Simulation summary

bare α-Al2O3(0001), Cl atom (bonded to Al of the surface) of the adsorbed product of the step SiMe3Cl → SiMe3* + Cl*, coverage 0.73 per nm²
functional: r2SCAN ΔSCF on r2SCAN+rVV10 geometries
remark: its lab check passed, but had no case like this; the product may have lower forms
Cl 2p3/2 binding energy (referenced to the vacuum level of the adsorbate-free surface, calibrated to one measured line): 203.03 eV

the reaction SiHCl* → SiCl* + H* on Si-terminated Mo5Si3(110)
functional: harmonic transition-state theory on RPBE//rev-vdW-DF2
log10 of the forward rate coefficient in s⁻¹ at 200 °C: 8.6
log10 of the forward rate coefficient in s⁻¹ at 300 °C: 9.3
log10 of the forward rate coefficient in s⁻¹ at 400 °C: 9.8
lg(k<sub>rev</sub>/s⁻¹) at 300 °C, site-normalised, unit coverages: 7.2

BBr<sub>3</sub> adsorbed on the Mo(111) surface
functional: r2SCAN+rVV10//rev-vdW-DF2
remark: the same calculation in rev-vdW-DF2 missed its lab check on binding energies; some starts fell apart, so it may be short-lived
harmonic Gibbs free energy of adsorption at 10 Pa and 200 °C: -2.15 eV
harmonic Gibbs free energy of adsorption at 10 Pa and 300 °C: -1.90 eV
harmonic Gibbs free energy of adsorption at 10 Pa and 400 °C: -1.65 eV

α-cristobalite SiO<sub>2</sub>(101) surface with 4.9 single silanol groups per nm², C atom (in a molecule with no bond to the surface; bonded to 2 O and C) of intact adsorbed CF3COOH, areal coverage of 0.61 per square nanometer
functional: r2SCAN ΔSCF on r2SCAN+rVV10 geometries
remark: not checked against measurements
C 1s chemical shift in the initial-state approximation, referenced to carbon bonded to 2 O and one C in the free CF<sub>3</sub>COOH molecule: 0.48 eV

chlorinated monoclinic HfO2(-111), with 9.2 Cl per nm², reaction Hf(acac)* + 3 Cl* → Hf vacancy + HfCl3(acac)(g) at a top Hf atom (originally bonded to 4 O and 3 Cl), 1.31 nm² cell
functional: ωB97M-V//r2SCAN+rVV10
remark: not checked against measurements; includes the strain of a crowded layer; may include a rearrangement of the surface
desorption energy (E<sub>des</sub>) of the etch product: 2.30 eV

gas-phase dissociation CH2=CHCN → C2H3 + CN, parent molecule: acrylonitrile
functional: CCSD(T)//ωB97X-D3(BJ)
remark: not checked against measurements
BDE at 0 K: 5.61 eV

hydrogen-terminated Si(110) surface, reaction GeH3SiH3(g) + H* → SiH3* + GeH4(g) (exchange with a surface group; the molecule's Si atom gives one of its own H atoms to the leaving group, and takes the surface's) at a surface Si atom, periodic cell with a 1.25 nm² cross section
functional: rev-vdW-DF2//r2SCAN+rVV10
remark: not checked against measurements
reaction barrier with respect to the adsorbed initial state: 1.81 eV
relative energy of the TS (separated reactants = 0): 1.55 eV
reverse barrier from the adsorbed products: 1.82 eV
overall E<sub>a</sub> (max. rise from any state to a later state, incl. desorption): 1.81 eV

gas-phase ion-pair formation e⁻ + HfEt(NMe2)2 → HfEt(NMe2)⁺ (rearranged) + NMe2⁻ + e⁻
functional: PBE0-D3(BJ)//ωB97X-D3(BJ)
remark: not checked against measurements
thermochemical threshold at 0 K: 9.15 eV

amorphous In-Ga-Zn oxide (In:Ga:Zn = 1:3:6), O atom (neighbours Zn at 1.86 Å (which has 4 O), Zn at 1.89 Å (3 O), Zn at 1.90 Å (4 O); 2.72 Å from the defect) at an O vacancy holding one H (charge 0; as H on metal; the missing O was bonded to 4 Zn; nearest metals Zn at 2.0 Å, Zn at 2.0 Å, Zn at 2.0 Å, Zn at 2.2 Å and Zn at 3.2 Å)
functional: HSE06 on r2SCAN geometries
remark: a learned potential made the glass; it may ionize in a larger cell; this form is never the stable one in HSE06
local s spin magnetization inside the PAW sphere: 0.004 electrons
α minus β p-electron population in the atom's PAW sphere: 0.044 electrons

HCl on clean W(110), 0.88 intact molecules per nm²
functional: r2SCAN+rVV10
remark: at best metastable, as a reacted form is lower in r2SCAN+rVV10
surface distortion energy: 0.05 eV
molecular deformation energy on adsorption: 0.00 eV
adsorbate-surface interaction energy E<sub>int</sub> at the adsorbed geometry: -0.48 eV
nonlocal dispersion contribution to the adsorption energy: -0.18 eV
ΔE<sub>ZPE</sub> on adsorption: 0.03 eV
highest harmonic wavenumber of the adsorbate: 2771 1/cm

monoclinic ZnGaInO<sub>4</sub> (P2/m), Si<sub>Ga</sub>–V<sub>In</sub> center, Ga and Zn ordered in rows, charge -1, spin 1/2, on the In site with 6 O at a mean 2.19 Å, about C1 symmetry, nucleus: In with 6 O at 2.13 to 2.23 Å, 5.1 Å from the atom with the most spin
functional: DD-PBE0 on HSE06 geometries
remark: the sign means little, as η is near 1
¹¹⁵In nuclear quadrupole coupling constant: -159 MHz

(111)-oriented CoSi<sub>2</sub> with a bare surface ending in the atomic planes Si, Co, Si, surface Si atom (bonded to 2 Co and Si, and to C of the adsorbate; 0.1 Å above the adsorbate-free surface's top heavy atom) beside reacted CF (split into C (on Si) and F (on Si)), areal coverage of 0.91 per square nanometer
functional: r2SCAN on r2SCAN+rVV10 geometries
remark: other products may be lower
net Bader charge of the silicon atom in the ground state: 0.85 e
Bader charge of Si with the core hole (hole charge included): 0.12 e